Calculated properties

C8H7BrO2Ru (P-1, No. 2) (under an applied pressure of 6 GPa) was studied in GW (G0W0 from r2SCAN), where its calculated electronic band gap equals 4.41 eV.